formula	system	method	remark	result
unmodified ZrO$_2$(001) in the monoclinic phase	ordered monolayer of the thiol C10H5F17S (R-SH → RS* + H*, R = 1H,1H,2H,2H-perfluorodecyl, H* on a surface anion), molecules packed at 3.73 per nm², 1 to a cell	BEEF-vdW on rev-vdW-DF2 geometries	not checked against measurements; the surface may rebuild to a lower form	energy of reaction per attached molecule starting from the unfunctionalised substrate and the gas (negative if downhill) -1.72 eV
Al2O3 on Al0.25Ga0.75N(0001)	Al atom (bonded to 5 O at 1.78 to 1.96 Å; bonded to the added O; 1.7 Å into the amorphous Al2O3 from the interface at the Ga face (0001) of Al0.25Ga0.75N) at a Ga dangling bond (backed by three N) with added OH (charge 0; 0.3 Å into the amorphous Al2O3 from the interface at the Ga face (0001) of Al0.25Ga0.75N) in a stack	r2SCAN ΔSCF on HSE06 geometries	atoms' shifts narrowly missed their lab check; one small model of the interface; the glass has partly ordered; the frozen core made Al's shifts 12% off in test molecules; includes this model's interface dipole	shift in the aluminum 2p core-electron binding energy from its mean inside the pristine Al$_{0.25}$Ga$_{0.75}$N 1.13 eV